Computed values

Within ωB97M-V//ωB97X-D3(BJ), gaseous CH2CHO (name: vinoxy radical) is found to have a C 2p weight in the excess-electron MO of the relaxed anion of 65 %, an O 2p weight in the excess-electron MO of the relaxed anion of 33 % and a r.m.s. radius of the attached electron's orbital in the geometry-optimised anion of 1.6 Å. adsorbed CHC on Si-terminated NiSi2(111) was studied in rev-vdW-DF2, where its total net Bader charge summed over the adsorbate atoms equals -1.50 e, its ΔΦ_ads at an area of 1.15 nm² per adsorbate equals -0.08 eV and its top harmonic vibrational frequency of the adsorbed species equals 3038 1/cm. Within r2SCAN ΔSCF on r2SCAN+rVV10 geometries, a surface Hf atom (bonded to 5 O, and to O of the adsorbate; 0.9 Å below the adsorbate-free surface's top heavy atom; one of 2 alike) beside reacted EtOH (split into C2H5O (on Hf) and H (on O)) on pristine monoclinic HfO2(001) (coverage 0.95 per nm²) (remark: its lab check passed, but had no case like this; the surface is metastable, as it has a lower form; other products may be lower; less sure for a transition metal in a compound) is found to have a ΔBE(Hf 4f7/2) vs. the substrate peak of 0.04 eV, a Hf 4f7/2 CLS in the initial-state approximation, relative to the substrate peak of -0.10 eV and a final-state relaxation term in BE(Hf 4f7/2) − BE(substrate Hf 4f7/2) of 0.14 eV. One He atom in amorphous phase of Al2O3 (at one cell's bottleneck, in a ring of 5 Al and 5 O atoms, centred 1.58 Å from the nearest atom of the undisturbed glass, closest contact He to Al 1.74 Å) was studied in transition-state theory on r2SCAN+rVV10 (remark: not checked against measurements; a learned potential made the glass; bonds of the glass change; uncertain by an order of magnitude or more; a real film may be far more permeable), where its log10 permeability coefficient (mol m⁻¹ s⁻¹ Pa⁻¹) for that cell at 25 °C, dilute gas equals -46.9, its log10 permeability coefficient (mol m⁻¹ s⁻¹ Pa⁻¹) for that cell at 200 °C, dilute gas equals -34.4 and its log10 permeability coefficient (mol m⁻¹ s⁻¹ Pa⁻¹) for that cell at 400 °C, dilute gas equals -28.1.